CCSD(T)//ωB97X-D3(BJ) gives gaseous ZrH2 (name: zirconium dihydride) an adiabatic electron affinity (AEA) of 0.86 eV. ωB97M-V//ωB97X-D3(BJ) predicts that gaseous WCl4(thf) (name: tetrachloro(tetrahydrofuran)tungsten) (remark: not checked against measurements) has an adiabatic electron affinity (AEA) of 2.00 eV.